Computed values

cubic gallium monoarsenide, Ga–vacancy defect pair (Ga_As–Va_As), charge +2, spin 1/2, about Cs symmetry, nucleus: As with 4 Ga at 2.44 to 2.47 Å, 3.99 Å from the atom with the most spin, mean of 2 alike
functional: PBEsol on HSE06 geometries
remark: probably depends on the cell's size
quadrupole coupling eQVzz/h of ⁷⁵As: 14.6 MHz
net spin on the atom (in its Voronoi cell): 0.062 electrons

Al at the coincidence interface of Mo(110) with N-terminated WC-type TaN(0001), one solute atom per 1.05 nm², matched at 15:14 surface cells, rotated by 0.4°, TaN strained by 1.4% and -0.7%
functional: DFT (r2SCAN)
remark: not checked against measurements; an idealized interface, with no sites tried inside the TaN; the fracture surfaces are metastable
free-surface segregation energy from a substitutional site in bulk Mo (negative if bound) (solute on the Mo fracture surface): -1.04 eV

V_O near the interface of m-ZrO2 (001) over amorphous SiO2, site 0.8 Å inside monoclinic ZrO2, counted from interface 2, coordinated to 2 Zr
functional: TASK
remark: one site in one model; shallow levels aren't counted
stable charge with the Fermi level at the VBM of monoclinic ZrO2: 2 e
stable charge with the Fermi level at the CBM of monoclinic ZrO2: -1 e

hafnium diboride (HfB2) [P6/mmm], Ti diffusing by the vacancy mechanism, Hf-site species + V_Hf pair, chemical-potential range cut off by elemental precipitation or spontaneous vacancies, stability against other compounds not imposed
functional: optB86b-vdW on r²SCAN geometries
remark: the same calculation in r2SCAN missed its lab check; may not be converged with the cell's size; diffusion in real samples may be far faster
activation energy of diffusion with equilibrium vacancies (Hf-rich): 10.94 eV
activation energy of diffusion with equilibrium vacancies (B-rich): 7.82 eV

gas-phase dissociation MgCp(SiH3)⁻ → Mg(SiH3)⁻ + Cp
functional: ωB97M-V//ωB97X-D3(BJ)
remark: not checked against measurements
dissociation energy at 0 K: 2.48 eV

NH2OH + Ge(OH)3(SiH3) reaction yielding Ge(OH)3(ONH2) + SiH4 in water, un-ionized molecules at 1 M in pure water, without explicit solvation
functional: LC-ωPBE-D3(BJ)/SMD//B3LYP-D4
remark: checked against only a few measurements
Gibbs energy of reaction at 25 °C: -10.8 kJ/mol

niobium trialuminide (NbAl3) [I4/mmm], Sb solute, rich limits from the elemental reference phases or the onset of spontaneous vacancy formation, neglecting secondary compound phases
functional: PBEsol on r²SCAN geometries
remark: the same calculation in r2SCAN missed its lab check
equilibrium activation energy of diffusion by Al vacancies, from its most stable site (Nb-rich): 2.02 eV
equilibrium activation energy of diffusion by Al vacancies, from its most stable site (Al-rich): 2.59 eV

the reaction CH3CH(CH3)OH* → CH3CH(CH3)O* + H* on Mo(110) precovered with 1.7 C6H6 per nm², 1.75 nm² cell
functional: r²SCAN+rVV10//rev-vdW-DF2
remark: the same calculation in rev-vdW-DF2 missed its lab check on clean surfaces' barriers
activation barrier from the adsorbed reactant: 0.17 eV

bare InSb(110), reaction PH2C(CH3)3(g) → PHC(CH3)3* + H* (dissociative adsorption; PHC(CH3)3 goes to the In atom and H to the Sb atom) at two bonded surface atoms (bare In and bare Sb), slab model with a 1.80 nm² lateral cell
functional: RPBE//r²SCAN+rVV10
remark: not checked against measurements
adsorption energy before reaction (negative if bound): -0.19 eV
reaction energy (from the separated reactants to the product): 0.49 eV

4H-carborundum [P6_3mc], Mg–N defect pair (Mg_Si–N_C), 4H polytype, charge 0, spin 1/2, on the hexagonal site of C and the quasi-cubic site of Si, about C1 symmetry, nucleus: C with 3 Si at 1.85 to 1.87 Å and 1 Mg at 2.18 Å, with the most spin
functional: hybrid DFT (HSE06)
principal ¹³C hyperfine value (smallest in size): -5.65 MHz
principal ¹³C hyperfine value (middle in size): -5.69 MHz
principal ¹³C hyperfine value (largest in size): 149 MHz
core-polarization part of the isotropic ¹³C hyperfine coupling: -59.1 MHz

amorphous SiO2 with 4.1 F per nm², etch step (*O)2SiF2 + CHF3(g) → (*O)SiF3 + *OCHF2 (CHF3 breaking the Si-O back bond; once the site has reacted with 1 HF), at the Si that starts bonded to F at 1.56, F at 1.57, O at 1.60 and O at 1.60 Å, whose 1.60 Å bond breaks, 1.45 nm² cell
functional: transition-state theory on rev-vdW-DF2//r²SCAN+rVV10
remark: r2SCAN+rVV10 missed its lab check on barriers; one patch of a glass that a learned potential made; one site of one small amorphous model; the surface is metastable, as it has a lower form
log10 of the rate of crossing the barrier in s⁻¹ (from the gas at 1 Torr, per free site, 25 °C): -34.8
log10 of the rate of crossing the barrier in s⁻¹ (from the gas at 1 Torr, per free site, 250 °C): -19.3
log10 of the rate of crossing the barrier in s⁻¹ (from the gas at 1 Torr, per free site, 600 °C): -10.8
log10 of the rate constant of crossing the barrier in s⁻¹ (from the adsorbed state, 25 °C): -28.1
log10 of the rate constant of crossing the barrier in s⁻¹ (from the adsorbed state, 250 °C): -10.9
log10 of the rate constant of crossing the barrier in s⁻¹ (from the adsorbed state, 600 °C): -1.6

2D Ga2S3 monolayer of the α-In2Se3 structure type, in a form with both metals fourfold, on its own relaxed lattice
functional: r²SCAN+rVV10
remark: not checked against measurements
energy relative to the polar form: 80.46 meV per 5-atom cell

one W adatom on the Ti(0001) surface biaxially compressed by 3%
functional: transition-state theory on r²SCAN+rVV10
remark: not checked against measurements; functionals disagree on its spin; the clean slab's structure differs between functionals; the prefactor is assumed, and may be tenfold off; only a scale, as the barrier is under 3 kT
rate per path of hopping in the easiest direction (25 °C): 2.6e+12 s⁻¹
rate per path of hopping in the easiest direction (100 °C): 3.9e+12 s⁻¹
rate per path of hopping in the easiest direction (250 °C): 6.7e+12 s⁻¹
rate per path of hopping in the easiest direction (400 °C): 9.6e+12 s⁻¹

tantalum(III) nitride (TaN) [P-62m], diffusion of interstitial Br, equilibrium configuration Br replacing N (host N ejected), highest transition state on the [001] path, 5 Ta and 6 N nearest neighbours, N sublattice displaced off ideal sites
functional: DFT (r2SCAN)
shortest Br-Ta distance: 2.32 Å
shortest Br-N distance: 2.72 Å
distance of Br from the nearest ideal N site (a vacated one): 0.19 Å

polar orthorhombic (Pca21) HfO2 with Sr on 6.25% of the cation sites and Ta on 12.5% of the cation sites, stress-free, one quasi-random Hf26Ta4Sr2O64 cell, single domain, axis 1 the long one and 3 along the polarization as counted from fluorite
functional: r²SCAN+rVV10
remark: not checked against measurements
elastic constant C11: 344 GPa
elastic constant C22: 387 GPa
elastic constant C33: 395 GPa
elastic constant C23: 133 GPa
elastic constant C13: 111 GPa
elastic constant C12: 136 GPa

Al0.5Ga0.5N (0001) surface, H-covered, reaction H* + H* → H2(g) (recombinative desorption) at two neighbouring top atoms (Ga-H and Ga-H), three-quarter H coverage of the outermost atoms, 1.02 nm² cell
functional: r²SCAN+rVV10
remark: its k-points omit Γ, so the gap may be too wide; one random arrangement of the alloy
highest occupied level of the slab (before the step, relative to vacuum): -7.69 eV
lowest unoccupied level of the slab (before the step, relative to vacuum): -4.09 eV
highest occupied level of the slab (after the step, with any gaseous product gone, relative to vacuum): -5.71 eV